crystal	case	method	distance from the bromine centre to a ligand oxygen atom [Å]	O–Br–O angle [degrees]
gaseous BrO2⁺	singlet, cation of: bromine dioxide	ωB97X-D3(BJ)	1.607	112